1. tetragonal CrMoNi8 (No. 83): MACE-MPA-0 (machine-learned potential) (remark: without LO-TO splitting) maximum zone-center phonon frequency (no LO-TO splitting) 242 cm-1